Calculated properties

formula  space group  functional  total magnetic moment per atom [μ_B/atom]
Zn2PtTi  F-43m, cubic  r2SCAN  0.00
Bi2SiO4Cl2  C2/c, monoclinic  r2SCAN+rVV10  0.00
Co2Fe3Y  P6/mmm, hexagonal  r2SCAN  1.80
PbBa4O5  I4, tetragonal  r2SCANh  0.00
Ti2MoSi6  Fddd  r2SCAN  0.00
TlI  Fd-3m  r2SCAN+rVV10  0.00
Pd2NiRb3F9  P-3m1, trigonal  PBE+U  0.00
ReAgBa2O6  R-3, rhombohedral  r2SCAN  0.00
Zn4FeLa  P63/mmc, hexagonal  r2SCAN  0.00
NiMnGe  P-62m, hexagonal  PBE  1.06
Mn2BeO4  Pnma, orthorhombic  HSE06  0.57
Mn2EuB6  Immm, orthorhombic  r2SCAN  0.00
H3P2OBr3  Cm, monoclinic  r2SCAN+D3  0.00
PtNi3S4  P42/m, tetragonal  PBE  0.00
In4Sr  I4/mmm, tetragonal  PBE  0.00
rhombohedral NiLaO3  -  r2SCAN+U+rVV10  0.20
Pd2Mn3LiSb3  I-4m2, tetragonal  PBE  1.44
K2Cd2BP3  Cmcm  r2SCAN  0.00
BiK5O4  Cm, monoclinic  r2SCAN  0.00
FeV2B6  R-3m, rhombohedral  r2SCAN  0.00
Al2PdRh  P4/mmm, tetragonal  r2SCAN  0.00
RuTeSe  P213, cubic  r2SCAN  0.00
AlTa4C3 MAX phase  -  r2SCAN  0.00
Bi3In2LiNa2  Cmcm, orthorhombic  r2SCAN+rVV10  0.00